[r2SCAN meta-GGA] NbTiN₂ in P4/mmm, tetragonal: mean density of states in a window of roughly ±0.2 eV centred on E_F = 0.470 states/eV per atom, average Fermi velocity = 7.773 10⁵ m/s, modulus of rigidity (Hill average) = 163.5 GPa, Hill-averaged Young's modulus = 417.0 GPa, C11 = 510.2 GPa, C12 = 259.6 GPa
[revPBE] rhombohedral Sb in R-3m, +1.2% biaxial strain in the (0001) plane (remark: doubtful): mean density of states in a window of roughly ±0.2 eV centred on E_F = 0.058 states/eV per atom
[DFT (PBEsol)] AlB2-type YB2 in P6/mmm, +0.75% uniaxial strain along [1-100]: mean density of states in a window of roughly ±0.2 eV centred on E_F = 0.321 states/eV per atom, average Fermi velocity = 6.122 10⁵ m/s, E_strained − E_unstrained = 0.636 meV atom⁻¹, uniaxial normal stress (compression negative) = 2.694 GPa
[DFT (PBE)] Na₂Ti₂Sb₂O in I4/mmm, tetragonal, (001) in-plane biaxial strain of +1.2%: mean density of states in a window of roughly ±0.2 eV centred on E_F = 0.536 states/eV per atom, spin polarisation in the vicinity of the Fermi level = -15.50 %, largest local magnetic moment (spin contribution) = 0.163 Bohr magnetons, E_strained − E_unstrained = 2.514 meV atom⁻¹, mean biaxial stress (tension positive) = 1.653 GPa
[BLYP] Hf₄Zr₃Mn in Pmm2, orthorhombic, [001], [010] shear strain component = +3.38%: mean density of states in a window of roughly ±0.2 eV centred on E_F = 1.012 states/eV per atom, spin polarisation in the vicinity of the Fermi level = 6.25 %, largest local magnetic moment (spin contribution) = 3.276 Bohr magnetons
[DFT (PBEsol)] SrTi₂ZrO₆ in P4/mmm, tetragonal, under 4 GPa pressure: mean density of states in a window of roughly ±0.2 eV centred on E_F = 0.468 states/eV per atom
[DFT (PBE)] Ti₃CN₂ in Immm, orthorhombic: mean density of states in a window of roughly ±0.2 eV centred on E_F = 0.370 states/eV per atom
[DFT-LDA] NbMoS₄, 2D form: mean density of states in a window of roughly ±0.2 eV centred on E_F = 0.499 states/eV per atom
[SCAN] ordered PdGe₀.₅Si₀.₅ in Pmc2₁, orthorhombic, (001) in-plane biaxial strain of +3%: mean density of states in a window of roughly ±0.2 eV centred on E_F = 0.264 states/eV per atom
[WC] Ag (silver) (remark: doubtful): mean density of states in a window of roughly ±0.2 eV centred on E_F = 0.263 states/eV per atom
[r2SCAN meta-GGA] Sr₂HfNbO₆ in P4/mmm, tetragonal: mean density of states in a window of roughly ±0.2 eV centred on E_F = 0.219 states/eV per atom
[WC] ZnPt₂In₃ in R3m, rhombohedral: mean density of states in a window of roughly ±0.2 eV centred on E_F = 0.409 states/eV per atom
[rev-vdW-DF2] PbSi₄C₂Ge₃ in R3m, rhombohedral, (0001) in-plane biaxial strain of +2.4%: mean density of states in a window of roughly ±0.2 eV centred on E_F = 0.200 states/eV per atom, E_strained − E_unstrained = 10.98 meV atom⁻¹, mean biaxial stress (tension positive) = 4.111 GPa
[DFT-LDA] Ag₂CuSn in Pmm2, orthorhombic, uniaxially strained by +1% along [001], zero transverse strain: mean density of states in a window of roughly ±0.2 eV centred on E_F = 0.264 states/eV per atom
[AM05] ThRh in Cmcm, orthorhombic: mean density of states in a window of roughly ±0.2 eV centred on E_F = 0.599 states/eV per atom, average Fermi velocity = 5.697 10⁵ m/s
[DFT (PBEsol)] Y₄PS₃ in Pm3̄m, cubic: mean density of states in a window of roughly ±0.2 eV centred on E_F = 0.350 states/eV per atom, modulus of rigidity (Hill average) = 60.31 GPa, Hill-averaged Young's modulus = 151.4 GPa, C11 = 255.6 GPa, C12 = 26.74 GPa, C44 = 38.12 GPa